DFT results

Mg2HgZn2Se5 (space group R3m)
functional: r2SCAN+SOC
hole eff. mass (directional harmonic avg.): 0.313 m₀

NaInS2 (space group P-3m1, no. 164)
functional: r2SCAN
hole eff. mass (directional harmonic avg.): 0.712 m₀

Ba3PtO4 (space group I4/mmm, no. 139)
functional: HSE06
remark: doubtful
hole eff. mass (directional harmonic avg.): 2.603 m₀

Na2HgS2 (space group I4/mmm)
functional: N12
remark: doubtful
hole eff. mass (directional harmonic avg.): 1.264 m₀

Rb2Mg2H4ClF (space group I4/mmm, no. 139)
functional: vdW-DF2
hole eff. mass (directional harmonic avg.): 0.802 m₀
polycrystalline shear modulus in the Voigt-Reuss-Hill approximation: 23.22 GPa
Hill-averaged Young's modulus: 58.03 GPa
Γ-point frequency of the computational cell's topmost phonon branch: 1005 cm⁻¹
Poisson's ratio (Hill): 0.250
polycrystalline P-wave velocity: 5.032 km s⁻¹

InAlBP3 (space group Pmn21)
functional: LDA
hole eff. mass (directional harmonic avg.): 0.293 m₀

RuSbAs (space group Pmn21, no. 31)
functional: r2SCAN
remark: doubtful
hole eff. mass (directional harmonic avg.): 0.533 m₀

GaB4P4Sb (space group I-4, no. 82)
functional: MS0
hole eff. mass (directional harmonic avg.): 0.410 m₀

LiCdSeCl (space group R3m)
functional: HSE06
remark: doubtful
hole eff. mass (directional harmonic avg.): 0.398 m₀

Ag2InGaSSe3 (space group P1, no. 1)
functional: optPBE-vdW
remark: doubtful: the gap is so narrow that the bands may be inverted
hole eff. mass (directional harmonic avg.): 0.112 m₀

MgCd2STe2 (space group I-4m2, no. 119)
functional: LDA
hole eff. mass (directional harmonic avg.): 0.263 m₀
polycrystalline shear modulus in the Voigt-Reuss-Hill approximation: 14.54 GPa
Hill-averaged Young's modulus: 39.74 GPa
single-crystal elastic constant C11: 76.57 GPa
single-crystal elastic constant C12: 30.20 GPa

HgZn2Se3 (space group Cc, no. 9)
functional: PBEsol
hole eff. mass (directional harmonic avg.): 0.103 m₀
polycrystalline shear modulus in the Voigt-Reuss-Hill approximation: 23.03 GPa
Hill-averaged Young's modulus: 61.26 GPa
Poisson's ratio (Hill): 0.330
polycrystalline P-wave velocity: 3.743 km s⁻¹
transverse elastic wave velocity in the polycrystal: 1.885 km s⁻¹

Sc4Se4TeS (space group C2/m, no. 12)
functional: mBEEF
hole eff. mass (directional harmonic avg.): 0.416 m₀
E_mix (ref. Sc2Se2Te and Sc2Se2S, both Immm): 27.64 meV/atom

Ag2InBSe4 (space group I-4, no. 82)
functional: r2SCAN-L
hole eff. mass (directional harmonic avg.): 0.726 m₀

Na2CuNbS4 (space group I-42m, no. 121)
functional: PBEsol
remark: doubtful
hole eff. mass (directional harmonic avg.): 1.520 m₀

TaS2H (space group R3m)
functional: LDA
hole eff. mass (directional harmonic avg.): 0.875 m₀
polycrystalline shear modulus in the Voigt-Reuss-Hill approximation: 40.83 GPa
Hill-averaged Young's modulus: 100.3 GPa
single-crystal elastic constant C11: 259.9 GPa
single-crystal elastic constant C12: 77.50 GPa

ScGaF6 (space group R-3, no. 148)
functional: r2SCAN
remark: doubtful
hole eff. mass (directional harmonic avg.): 7.942 m₀

IrSF (space group P3m1, no. 156)
functional: r2SCAN+D3(BJ)
hole eff. mass (directional harmonic avg.): 1.017 m₀

MgCd3Zn3S7 (space group R3m, no. 160)
functional: PBEsol+D3(BJ)
hole eff. mass (directional harmonic avg.): 0.437 m₀

CsTiO6Br (space group P312, no. 149)
functional: PBEsol
hole eff. mass (directional harmonic avg.): 3.106 m₀
polycrystalline shear modulus in the Voigt-Reuss-Hill approximation: 22.00 GPa
Hill-averaged Young's modulus: 58.31 GPa
single-crystal elastic constant C11: 140.2 GPa
single-crystal elastic constant C12: 82.40 GPa

Ba2Ag5BiSe3S3 (space group Cm, no. 8)
functional: r2SCAN
hole eff. mass (directional harmonic avg.): 1.000 m₀
Γ-point frequency of the computational cell's topmost phonon branch: 296.3 cm⁻¹
E_mix (ref. Ba2Ag5BiS6 and Ba2Ag5BiSe6, both C2/m): 7.01 meV/atom

Al2SSe2 (space group Imm2, no. 44)
functional: LDA
hole eff. mass (directional harmonic avg.): 1.111 m₀

SrPbCl4 (space group R-3m, no. 166), 1/1 superlattice
functional: v2-sregTM
remark: doubtful
hole eff. mass (directional harmonic avg.): 1.101 m₀

Zn2Sn2S3Se (space group Cm)
functional: PBEsol
hole eff. mass (directional harmonic avg.): 0.844 m₀
polycrystalline shear modulus in the Voigt-Reuss-Hill approximation: 9.49 GPa
Hill-averaged Young's modulus: 25.03 GPa
Poisson's ratio (Hill): 0.319
polycrystalline P-wave velocity: 2.795 km s⁻¹

Rb2AuCl (space group Fm-3m)
functional: PBEsol
hole eff. mass (directional harmonic avg.): 1.142 m₀
polycrystalline shear modulus in the Voigt-Reuss-Hill approximation: 9.08 GPa
Hill-averaged Young's modulus: 23.12 GPa
single-crystal elastic constant C11: 34.60 GPa
single-crystal elastic constant C12: 8.08 GPa

GaAsO4 (space group I-4, no. 82)
functional: r2SCAN
hole eff. mass (directional harmonic avg.): 3.524 m₀

SnSi2Ge2O9 (space group C2, no. 5)
functional: PBEsol
remark: doubtful
hole eff. mass (directional harmonic avg.): 2.831 m₀

NaMg2InS4 (space group I-42m, no. 121)
functional: r2SCAN
hole eff. mass (directional harmonic avg.): 0.842 m₀
Γ-point frequency of the computational cell's topmost phonon branch: 334.2 cm⁻¹

K2LiScBr6 (space group I4/m, no. 87)
functional: PBEsol
remark: doubtful
hole eff. mass (directional harmonic avg.): 1.588 m₀

ordered CaS0.2Te0.8 (space group I-4m2, no. 119)
functional: PBEsol
remark: doubtful
hole eff. mass (directional harmonic avg.): 2.299 m₀

K2Li2TeSe (space group Pmc21, no. 26)
functional: r2SCAN
hole eff. mass (directional harmonic avg.): 0.742 m₀
Γ-point frequency of the computational cell's topmost phonon branch: 317.8 cm⁻¹
E_mix (ref. KLiTe and KLiSe, both Pnma): 14.91 meV/atom

PdGeS4 (space group C2/m, no. 12)
functional: rVV10
hole eff. mass (directional harmonic avg.): 0.473 m₀
polycrystalline shear modulus in the Voigt-Reuss-Hill approximation: 26.32 GPa
Hill-averaged Young's modulus: 66.75 GPa
Poisson's ratio (Hill): 0.268